Simulation summary

Within r²SCAN on PBEsol geometries, a random distribution of Cl on the N sublattice of titanium mononitride (Fm-3m, cubic) (12.0 per 100 lattice sites, or 24% of the N sites) is found to have a Fermi-level DOS per atom of 0.48 states/(eV atom).

Within LDA on PBEsol geometries, a random distribution of Al on the Hf sublattice of Al3Hf (I4/mmm, tetragonal) (D022 structure, 6.2 per 100 lattice sites, or 25% of the Hf sites) is found to have a Fermi-level DOS per atom of 0.36 states/(eV atom).

A free-standing (100) nanofilm (thickness 1.02 nm) of scandium trialuminide (Pm-3m, cubic) (5 atomic layers, both faces Al-terminated, with 6 F atoms/nm² adsorbed in an ordered layer on the top face) was studied in r²SCAN, where its Fermi-level DOS normalized per conductor atom equals 0.485 states/(eV atom).

A free-standing [110] nanowire (d = 0.61 nm) of niobium monoarsenide (I41md, tetragonal) (8 atoms per repeat, as Nb4As4) was studied in PBEsol + non-self-consistent spin-orbit coupling on rescaled r²SCAN geometries (remark: partly reconstructed from the ideal cut), where its Fermi-level DOS per atom equals 0.319 states/(eV atom).